## Sc3Mg2Pd3 [P63/mcm]
r2SCAN with the coupling to phonons results
Sommerfeld coefficient γ in r2SCAN, with any correction for spin-orbit coupling: 30.22 mJ/(mol K²)

## orthorhombic Ga10CoLa3 [#71], spin-orbit: if heavy
r2SCAN with the coupling to phonons results
Sommerfeld coefficient γ in r2SCAN, with any correction for spin-orbit coupling: 16.46 mJ/(mol K²)

## orthorhombic Ga10NiLa3 [#47]
r2SCAN with the coupling to phonons results
Sommerfeld coefficient γ in r2SCAN, with any correction for spin-orbit coupling: 14.21 mJ/(mol K²)

## hexagonal Ni5Si3 [#193]
r2SCAN with the coupling to phonons results
Sommerfeld coefficient γ in r2SCAN, with any correction for spin-orbit coupling: 9.07 mJ/(mol K²)

## trigonal Al2Ti4CO [#164]
r2SCAN with the coupling to phonons results
Sommerfeld coefficient γ in r2SCAN, with any correction for spin-orbit coupling: 9.96 mJ/(mol K²)

## Mg6Au [Cmcm]
Eliashberg theory (on r2SCAN's linear response, with PBEsol's spin-orbit correction) results
Sommerfeld coefficient γ in r2SCAN, with any correction for spin-orbit coupling: 5.94 mJ/(mol K²)
superconducting temperature by anisotropic Eliashberg theory in r2SCAN, with any correction for spin-orbit coupling: 0.0 K
electron-phonon coupling λ: 0.24
superconducting temperature by isotropic Eliashberg theory: 0.0 K
product of λ and the phonons' mean square energy in r2SCAN, with any correction for spin-orbit coupling: 111 meV²
logarithmic mean energy of the phonons that couple in r2SCAN, with any correction for spin-orbit coupling: 16.5 meV

## Sc6MgRu5 [Immm]
r2SCAN with the coupling to phonons results
Sommerfeld coefficient γ in r2SCAN, with any correction for spin-orbit coupling: 20.60 mJ/(mol K²)

## trigonal Ga2Se [#164]
r2SCAN with the coupling to phonons results
Sommerfeld coefficient γ in r2SCAN, with any correction for spin-orbit coupling: 3.32 mJ/(mol K²)

## orthorhombic InZnBa3 [#63]
r2SCAN with the coupling to phonons results
Sommerfeld coefficient γ in r2SCAN, with any correction for spin-orbit coupling: 9.90 mJ/(mol K²)

## tetragonal MgDy2Si2 [#127]
r2SCAN with the coupling to phonons results
Sommerfeld coefficient γ in r2SCAN, with any correction for spin-orbit coupling: 4.11 mJ/(mol K²)

## orthorhombic Au3Sr2As [#69]
Eliashberg theory (on r2SCAN's linear response, with PBEsol's spin-orbit correction) results
Sommerfeld coefficient γ in r2SCAN, with any correction for spin-orbit coupling: 6.91 mJ/(mol K²)
superconducting temperature by anisotropic Eliashberg theory in r2SCAN, with any correction for spin-orbit coupling: 0.5 K
electron-phonon coupling λ: 0.46
superconducting temperature by isotropic Eliashberg theory in r2SCAN, with any correction for spin-orbit coupling: 0.4 K
London penetration depth without defects in r2SCAN, with any correction for spin-orbit coupling: 82 nm
coherence length without defects in r2SCAN, with any correction for spin-orbit coupling: 1142 nm

## Y2Re3Ru [P63/mmc]
Eliashberg theory (on r2SCAN's linear response, with PBEsol's spin-orbit correction) results
Sommerfeld coefficient γ in r2SCAN, with any correction for spin-orbit coupling: 19.55 mJ/(mol K²)
superconducting temperature by anisotropic Eliashberg theory in r2SCAN, with any correction for spin-orbit coupling: 4.9 K
electron-phonon coupling λ in r2SCAN, with any correction for spin-orbit coupling: 0.73
superconducting temperature by isotropic Eliashberg theory in r2SCAN, with any correction for spin-orbit coupling: 4.6 K
spread of the superconducting gap over the Fermi surface in r2SCAN, with any correction for spin-orbit coupling: 32 %
London penetration depth without defects in r2SCAN, with any correction for spin-orbit coupling: 73 nm

## PrPd2Ga3 [P6/mmm]
r2SCAN with the coupling to phonons results
Sommerfeld coefficient γ in r2SCAN, with any correction for spin-orbit coupling: 7.77 mJ/(mol K²)

## Ru2VGa [Fm-3m]
r2SCAN with the coupling to phonons results
Sommerfeld coefficient γ in r2SCAN, with any correction for spin-orbit coupling: 1.38 mJ/(mol K²)

## hexagonal InSc2S [#194], spin-orbit: if heavy
r2SCAN with the coupling to phonons results
Sommerfeld coefficient γ in r2SCAN, with any correction for spin-orbit coupling: 6.61 mJ/(mol K²)

## Li4MgHg3 [Immm]
Eliashberg theory (on r2SCAN's linear response, with PBEsol's spin-orbit correction) results
Sommerfeld coefficient γ in r2SCAN, with any correction for spin-orbit coupling: 7.74 mJ/(mol K²)
superconducting temperature by anisotropic Eliashberg theory in r2SCAN, with any correction for spin-orbit coupling: 0.7 K
electron-phonon coupling λ: 0.53
superconducting temperature by isotropic Eliashberg theory: 0.7 K
London penetration depth without defects in r2SCAN, with any correction for spin-orbit coupling: 43 nm
coherence length without defects in r2SCAN, with any correction for spin-orbit coupling: 1193 nm